{"formula": "Rb3Li2I5", "sg": "Imm2", "xc": "r²SCAN+rVV10", "net moment [μB per atom]": 0.00}
{"formula": "CrSi2", "sg": "I4/mmm", "xc": "PBE", "energy of formation [eV per atom]": -0.37, "measured": "CrSi2 (P6222): formation enthalpy = -80 kJ/mol (298 K)"}
{"formula": "BiHgO2Br", "sg": "C2/c", "xc": "HSE06", "calculated band gap [eV]": 2.81}
{"formula": "Cl4 V1", "sg": "P2/c, #13", "xc": "r²SCAN+rVV10", "volume [Å³ per atom]": 23.5}